Computed values

Formula & System & Functional & Remark & Passivation reaction energy (negative if exothermic) exchanging atoms with F2 molecules (Fermi level at mid-gap of monoclinic HfO2) [eV] & Passivation reaction energy (negative if exothermic) from HF, releasing 1/2 H2 (Fermi level at mid-gap of monoclinic HfO2) [eV] \\
\hline
an O vacancy with added F near the interface of monoclinic HfO2(001) on amorphous SiO2 & 2.5 Å into the monoclinic HfO2 from interface 1 & DFT-r2SCAN & one site in one model; not checked against measurements & -5.59 & -2.77 \\